DFT results

formula  space group  case  functional  remark  result  experimental value
SrAlSi  P6_3/mmc, hexagonal  -  r²SCAN, for the best-conducting or the mean polarisation  above a zero of ε1 at 1.41 eV that is too damped to count  lowest plasmon energy (best-conducting or mean polarization) 12.61 eV  -
Ta2BSe2  P-3m1  -  PBEsol  -  resistivity of a square wire of width 8 nm at 300 K 50.6 uOhm cm  -
RbSm2CuS4  Cmcm, orthorhombic  -  PBEsol, harmonic  -  PBEsol highest phonon frequency ω_max 331 1/cm; largest imaginary phonon frequency from PBEsol (shown as negative, 0 if none) 0 1/cm; lowest zone-centre optic phonon wavenumber calculated with PBEsol (negative when imaginary) 39 1/cm; average Rb vibrational frequency (PBEsol) 84 1/cm; single-axis r.m.s. vibration amplitude of rubidium at 298 K calculated with the PBEsol functional 0.123 Å; single-axis r.m.s. vibration amplitude of rubidium at 0 K calculated with the PBEsol functional 0.0504 Å  -
Sc2MgOs  P4/mmm, tetragonal  -  phonons alone in r²SCAN, at 300 K  -  electronic mean free path ℓ at T = 300 K calculated with r²SCAN 15.8 nm  -
Tc3C  R-3m  -  r2SCAN  -  density 10.48 g/cm³; atomisation energy per atom 6.50 eV atom⁻¹; density of states at the Fermi level 0.669 per eV per atom  -
Li2CeS3  Cmmm, orthorhombic  -  HSE06  -  calculated band-gap energy 1.93 eV  -
Hg2SnCl4  I4/m, tetragonal  -  r²SCAN+rVV10  -  density 5.52 g/cm³; atomisation energy per atom 2.21 eV atom⁻¹  -
P8S3  R3, rhombohedral  -  HSE06  -  calculated lowest direct bandgap 2.69 eV  -
beta-PtO2  Pnnm, orthorhombic  temperature: 300, grain: 20  Boltzmann equation in r²SCAN  -  average lattice thermal conductivity at 300 K from the Boltzmann transport equation with r2SCAN 124.68 W/(m·K); lowest principal lattice thermal conductivity at 300 K from the phonon Boltzmann equation with r2SCAN force constants 88.69 W/(m·K); max/min LTC anisotropy at 300 K (DFT-r2SCAN + BTE) 2.17; average frequency-normalised phonon linewidth at 300 K (Boltzmann transport, r2SCAN) 0.3 %; coherence fraction κ_C/(κ_P + κ_C) at 300 K from r2SCAN BTE calculations 0.0 %; r2SCAN lattice thermal conductivity at 300 K for a grain size of 20 nm 17.2 W/(m·K)  -
TeO3  R-3c  -  r2SCAN  -  density 6.32 g/cm³; E_compound − E_competing phases -52 meV/atom; atomisation energy per atom 3.63 eV atom⁻¹  density = 5.07 g/cm³
Ba6HgSn3Ta2O18  I4/m, tetragonal  -  r2SCAN  -  ΔH_f -2.66 eV atom⁻¹  -
PdH  P6_3mc, hexagonal  -  PBEsol with the coupling to phonons  -  electronic heat capacity coefficient γ_el 1.87 mJ/(mol K²)  -
Y3Te4  I-43d, cubic  spin-paired calculation  r2SCAN  -  calculated band-gap energy 0.00 eV  -
Cd2B2O5  P-1, triclinic  -  r²SCAN, of the electrons alone, at long wavelengths  -  refraction index 1.800; birefringence Δn 0.108  -
LuOI  P4/nmm  -  HSE06+D3  -  calculated band-gap energy 4.21 eV  -
Cs2K2BeP2  R-3m, rhombohedral  -  r²SCAN+rVV10  -  calculated band-gap energy 1.61 eV  -